First-principles data

Q: What does PBEsol give for C40 Si2Ta (space group P6222) (under 10 GPa pressure) (remark: without LO-TO splitting)?
A: The highest phonon wavenumber at q = 0 (without LO–TO splitting) is 437 cm^-1.

Task: estimate the optB88-vdW result for I6PoRb2 (space group I4/m).
Answer: E_f -1.2 eV atom⁻¹